r2SCAN run on 6H-SiC(000-1) with a Ca5Sb3 overlayer finished: interfacial energy γ = 1.86 J/m²
r2SCAN run on MgLa on Ge(110) finished: interfacial energy γ = -1.75 J/m²